First-principles data

- ZnCuLuTe3 in R3m: DFT-HSE06 HSE06 Fermi surface complexity factor for electrons 6, HSE06 electron effective mass along the lightest direction 0.33 m₀, largest principal electron effective mass (HSE06) 1.93 m₀, minimum vertical separation between the two lowest conduction bands near the CBM (HSE06) 1.4 eV, assured electron Fermi-surface complexity factor N_v*K* at the HSE06 level 6, assured DOS mass m_d* for electrons from HSE06 1.49 m₀
- Be3SiP2Se2 in P-4m2: DFT-HSE06 HSE06 Fermi surface complexity factor for electrons 2.2, HSE06 electron effective mass along the lightest direction 0.25 m₀, largest principal electron effective mass (HSE06) 6.47 m₀, minimum vertical separation between the two lowest conduction bands near the CBM (HSE06) 0.55 eV, assured electron Fermi-surface complexity factor N_v*K* at the HSE06 level 2.2, assured DOS mass m_d* for electrons from HSE06 0.61 m₀